DFT results

Task: estimate the r2SCAN+rVV10//rev-vdW-DF2 result for atomic fluorine adsorbed on Ti5Si3(0001) exposing both Si and Ti atoms (remark: the same calculation in rev-vdW-DF2 missed its lab check; run without spin, with rev-vdW-DF2's change with spin added; the program warned about an electronic state).
Answer: energy of adsorption (negative = exothermic) -6.45 eV and formation energy (reference species: HF(g), H2(g)) -2.78 eV

Task: estimate the rev-vdW-DF2//r2SCAN+rVV10 result for AlMe2Cl adsorbed on fluorinated bixbyite Y2O3(111), with 9.3 F per nm² (coverage 0.52 per nm², intact) (remark: not checked against measurements; one of several forms of this termination; counts from the monomer, though the vapour can be largely dimers).
Answer: adsorption energy, defined as E(adsorbate/surface) − E(surface) − E(free adsorbate) -2.26 eV

Q: What does rev-vdW-DF2//r2SCAN+rVV10 give for hexafluoroacetylacetone (enol) adsorbed on dried amorphous SiO2, with strained, exposed Si and 1.4 free OH per nm² (adsorbed without dissociation, 0.69/nm²) (remark: the same calculation in r2SCAN+rVV10 missed its lab check; one small patch, and a learned potential made the glass; the surface is metastable, as it has a lower form; at best metastable, as a reacted form is lower in r2SCAN+rVV10)?
A: The adsorption energy, defined as E(adsorbate/surface) − E(surface) − E(free adsorbate) is -0.74 eV.

Task: estimate the optB88-vdW//rev-vdW-DF2 result for SiCl2 on CsCl-structured RuSi(110), mixed Ru/Si termination (remark: the same calculation in rev-vdW-DF2 missed its lab check).
Answer: energy of adsorption (negative = exothermic) -2.48 eV and E_f [HCl(g)/SiH4(g)/H2(g) reference] -2.73 eV

Task: estimate the vdW-DF2 result for acetic acid adsorbed on Ru(0001), with a quarter layer of O in hcp hollows (2×2) (adsorbed without dissociation, 0.99/nm²) (remark: not checked against measurements).
Answer: adsorption energy, defined as E(adsorbate/surface) − E(surface) − E(free adsorbate) -0.97 eV

Task: estimate the rev-vdW-DF2 result for SiH(NMe2)3 adsorbed on Ir(111), with a quarter layer of O in fcc hollows (2×2) (coverage 0.98 per nm², intact) (remark: not checked against measurements; at best metastable, as a reacted form is lower in r2SCAN+rVV10).
Answer: adsorption energy, defined as E(adsorbate/surface) − E(surface) − E(free adsorbate) -1.77 eV

Task: estimate the HSE06-D3//r2SCAN+rVV10 result for atomic O adsorbed on hydroxylated α-Al2O3(0001), with 5.1 terminal OH and 5.1 bridging OH per nm² (0.73/nm² coverage) (remark: not checked against measurements; a bond of the surface opens).
Answer: adsorption energy, defined as E(adsorbate/surface) − E(surface) − E(free adsorbate) -1.63 eV and E(adsorbate/surface) − E(surface) − ½E(O2) 1.08 eV

Task: estimate the optB88-vdW//rev-vdW-DF2 result for N(CH3)3 adsorbed on the Al/Ni-terminated NiAl(110) surface (remark: the same calculation in rev-vdW-DF2 missed its lab check).
Answer: energy of adsorption (negative = exothermic) -1.09 eV and E_f [CH4(g)/NH3(g)/H2(g) reference] 1.52 eV

Task: estimate the RPA+rSE@PBEsol//r2SCAN+rVV10 result for SiH2Cl2 adsorbed on Si(100)-(2×1) with one OH and one H per dimer, all OH on the same side of the row (adsorbed without dissociation, 0.85/nm²) (remark: not checked against measurements).
Answer: adsorption energy, defined as E(adsorbate/surface) − E(surface) − E(free adsorbate) -0.48 eV

Q: What does rev-vdW-DF2 give for SiF3CH3(ads) on Mo(110) (remark: this method missed its lab check)?
A: The energy of adsorption (negative = exothermic) is -0.32 eV and the E_form using CH4, SiH4, HF and H2 gases as references is -4.18 eV.

Task: estimate the rev-vdW-DF2 result for HCHO adsorbed on RhSi(011) (MnP type, b < a < c setting) with Si termination (remark: this method missed its lab check).
Answer: energy of adsorption (negative = exothermic) -1.63 eV and E_f [CH4(g)/H2O(g)/H2(g) reference] 0.71 eV

Q: What does HSE06-D3//r2SCAN+rVV10 give for O2 on aminated monoclinic HfO2(001) bearing 3.8 nm⁻² bridging NH2 and 3.8 nm⁻² bridging OH (adsorbed without dissociation, 0.95/nm²) (remark: not checked against measurements; the surface is metastable, as it has a lower form)?
A: The adsorption energy, defined as E(adsorbate/surface) − E(surface) − E(free adsorbate) is -0.14 eV.

Q: What does RPBE-D3//r2SCAN+rVV10 give for HfCl4 on a free-standing MoSe2 monolayer (adsorbed without dissociation, 0.66/nm²) (remark: not checked against measurements)?
A: The adsorption energy, defined as E(adsorbate/surface) − E(surface) − E(free adsorbate) is -0.52 eV.

Q: What does RPBE-D3//r2SCAN+rVV10 give for CF3COOH on the bare p(2×2)-reconstructed Ge(100) surface with buckled dimers (adsorbed without dissociation, 0.78/nm²) (remark: the same calculation in r2SCAN+rVV10 missed its lab check)?
A: The adsorption energy, defined as E(adsorbate/surface) − E(surface) − E(free adsorbate) is -0.26 eV.

Task: estimate the CCSD(T)-corrected RPA+rSE//r2SCAN+rVV10 result for AlMe3 adsorbed on β-Si3N4(10-10) with 4.5 NH2 and 4.5 NH per nm² (adsorbed without dissociation, 0.76/nm²) (remark: not checked against measurements; counts from the monomer, though the vapour can be largely dimers).
Answer: adsorption energy, defined as E(adsorbate/surface) − E(surface) − E(free adsorbate) -1.52 eV

Task: estimate the ωB97M-V//r2SCAN+rVV10 result for AlMe3 adsorbed on zinc-blende ZnS(110), with one H2S for each top Zn, a third of them split into SH and H (adsorbed without dissociation, 0.82/nm²) (remark: not checked against measurements; counts from the monomer, though the vapour can be largely dimers).
Answer: adsorption energy, defined as E(adsorbate/surface) − E(surface) − E(free adsorbate) -1.01 eV